* Zn5Cd [P-6m2]: r2SCAN lattice constant a 2.900 Å, lattice constant c 12.84 Å
* WP2 [P-6m2]: PBEsol lattice constant a 3.311 Å, lattice constant c 5.109 Å, density 8.417 g/cm³, mean distance to the nearest neighbour 2.254 Å, mean distance from P to its nearest neighbour 2.177 Å [measured: WP2 (phase not stated): density = 9.17 g/cm³ (X-ray)]